DFT results

La<sub>5</sub>CO<sub>4</sub> in I4/m was studied in r2SCAN meta-GGA (remark: metallic, and in good metals electrons carry most of the heat), where its K/G equals 1.90, its longitudinal acoustic velocity equals 5.42 km/s, its shear wave velocity equals 3.02 km/s, its mean sound velocity v<sub>m</sub> equals 3.36 km/s, its T<sub>D</sub> equals 383 K and its minimum phonon thermal conductivity equals 0.93 W/mK.
Within r2SCAN meta-GGA, Zn<sub>6</sub>RhCa<sub>2</sub> in P-3m1 (remark: metallic, and in good metals electrons carry most of the heat) is found to have a K/G of 2.78, a longitudinal acoustic velocity of 4.20 km/s, a shear wave velocity of 2.07 km/s, a mean sound velocity v<sub>m</sub> of 2.33 km/s, a T<sub>D</sub> of 265 K and a minimum phonon thermal conductivity of 0.68 W/mK.